Calculated properties

ZrNbGe (1 1 1) surface [Pnma] by r2SCAN → surface energy σ 2.29 J m⁻²
PrNi<sub>2</sub>Sb<sub>2</sub> [P4/nmm] by r2SCAN → density 8.36 g/cm3, energy relative to competing phases -6 meV per atom, DOS at E<sub>F</sub> 0.41 per eV per atom
CdZnGe2P4 [I-4] by HSE06 → computed minimum direct band gap 1.91 eV, bandgap calculated with spin–orbit coupling (SOC) 1.83 eV
C3S2 [Cmce], B on C's site by the study of a defect in HSE06 (with r2SCAN+rVV10's lattice and size correction) → HSE06 donor ionization energy 1.79 eV, defect acceptor ionization energy E<sub>A</sub> − E<sub>V</sub> calculated with HSE06 1.34 eV, deepest defect level from the nearest band edge (HSE06) 1.14 eV